Calculated properties

When the band of the Si-O stretch of OH bonded to Si (mixed with the bend of OH bonded to Si; motion of the slab's own bonds; 5 modes per cell) at the reacting site before the step O-H* + HfBr4 → O-HfBr3* + HBr on α-cristobalite SiO2(101) slab bearing 4.9 single silanols (≡Si-OH) per square nanometer of surface (1.6 nm² per periodic cell) is calculated with rev-vdW-DF2 (remark: not checked against measurements), the infrared intensity (per cell, field normal to the surface) is 260 km/mol.
We ran r2SCAN+rVV10 on MoF6 adsorbed on bare NiSi(010), in the setting Pnma, whose b is the shortest axis (coverage 0.89 per nm², reacted: split into MoF4 (on Ni and Si) and 2 × F (on Si), 2 Mo-F bonds opened) (remark: not checked against measurements; the thin slab distorts; the surface is metastable, as it has a lower form; other products may be lower) and found that its reactive adsorption energy from the gas (negative if exothermic) is -3.68 eV.